First-principles data

SnZnSe2 [R3m], on the lattice of SnZnS2 by rev-vdW-DF2 → average nearest-neighbor distance 2.515 Å, Se-site bond length averaged over the 3 nearest neighbours 2.515 Å